{"formula": "Hf3AlN", "sg": "Cmcm, No. 63", "case": "+2.25% (001) biaxial strain", "xc": "GGA-PBE", "longest distance from N to its first shell of neighbours [Å]": 2.276, "strain normal to the (001) plane [%]": -1.571}